Simulation summary

1. K₂MgCoH₆ (No. 164): DFT (PBEsol) ΔE_f -0.26 eV/atom
2. Ti2Ta2Cr2C3 (C2/m): r2SCAN meta-GGA ΔE_f -0.44 eV/atom
3. CoPdFe₆Pt₂Ni₆ (No. 8): HSE06 hybrid DFT (remark: doubtful: it includes the strain energy of another functional's geometry) ΔE_f -0.21 eV/atom
4. TaTi₂Se₄Te₂ (No. 156): rev-vdW-DF2 ΔE_f -0.76 eV/atom
5. Fe₂Rh₅Si (No. 55): MACE-MPA-0 (machine-learned potential) ΔE_f -0.30 eV/atom
6. C₈H₇SbTe₂ (No. 4): r2SCAN+D3(BJ) ΔE_f 0.25 eV/atom
7. Ta3TiC2Ge2 (P3m1): DFT-LDA ΔE_f -0.68 eV/atom
8. KCr₂F₇ (No. 65): r2SCAN+rVV10 (remark: not the ground state; doubtful: it includes the strain energy of another functional's geometry) ΔE_f -3.03 eV/atom
9. MgCu₄In (No. 216): r2SCAN-L (remark: doubtful: it includes the strain energy of another functional's geometry) ΔE_f -0.10 eV/atom
10. V3C (Pmmn): r2SCAN meta-GGA ΔE_f -0.40 eV/atom
11. UAsTe (No. 129): r2SCAN-L (remark: doubtful: it includes the strain energy of another functional's geometry) ΔE_f -0.95 eV/atom
12. Mg₂Y₃Sn (No. 164): vdW-DF-cx ΔE_f -0.38 eV/atom
13. AuZn₅ (No. 65): HSE06 hybrid DFT (remark: doubtful: it includes the strain energy of another functional's geometry) ΔE_f -0.07 eV/atom
14. BaCu₂Si (No. 160): MACE-MPA-0 (machine-learned potential) ΔE_f -0.22 eV/atom
15. Pd₅Co₂Sn (No. 139): DFT-LDA (remark: doubtful: it includes the strain energy of another functional's geometry) ΔE_f -0.16 eV/atom
16. LaIn₃ (No. 221): r2SCAN meta-GGA ΔE_f -0.59 eV/atom; vs observed: formation enthalpy = -49.94 kcal/mol, or -0.5414 eV/atom (AuCu3 type, 298 K, DTA)
17. ordered Ga₀.₅Al₀.₅Se (No. 140): MACE-MPA-0 (machine-learned potential) ΔE_f -0.62 eV/atom
18. cesium hexafluorovanadate(V) (CsVF₆) (No. 216): DFT-LDA ΔE_f -3.24 eV/atom
19. Ca₂HfNb₃Ir₄ (No. 21): MACE-MPA-0 (machine-learned potential) ΔE_f -0.55 eV/atom
20. Cd4Hg2SeTe5 (Cm): LAK (remark: doubtful: it includes the strain energy of another functional's geometry) ΔE_f -0.42 eV/atom
21. Pt₂CuAl₄ (No. 12): MS-B86bl (remark: doubtful: it includes the strain energy of another functional's geometry) ΔE_f -0.66 eV/atom
22. Ta₂MnNi (No. 123): RPA@PBEsol (remark: doubtful: it includes the strain energy of another functional's geometry) ΔE_f -0.13 eV/atom
23. Cu₂HPSe₄ (No. 1): r2SCAN meta-GGA ΔE_f -0.14 eV/atom
24. MgLi₂SiS₄ (No. 39): r2SCAN meta-GGA (remark: doubtful: it includes the strain energy of another functional's geometry) ΔE_f -1.18 eV/atom
25. Sr2WInO6 (Fm-3m): r2SCAN meta-GGA ΔE_f -2.56 eV/atom
26. BaAl₄O₇ (No. 15): HSE06 hybrid DFT ΔE_f -3.21 eV/atom
27. MgHg2ZnTe4 (R3m): PET-MAD-S 1.6 (machine-learned potential) ΔE_f -0.32 eV/atom
28. Mo₃Rh₄Ir (No. 35): DFT (PBEsol) ΔE_f -0.14 eV/atom
29. FeCoSe₃ (No. 36): mBEEF (remark: doubtful: it includes the strain energy of another functional's geometry) ΔE_f -0.24 eV/atom
30. Ti4VGe3 (I4/mcm): DFT (PBEsol) ΔE_f -0.71 eV/atom
31. CaCuFeGe₂ (No. 119): DFT (PBEsol) (remark: not the ground state) ΔE_f -0.35 eV/atom
32. Mn₂IrRh₂PtAl₂ (No. 115): r2SCAN meta-GGA ΔE_f -0.88 eV/atom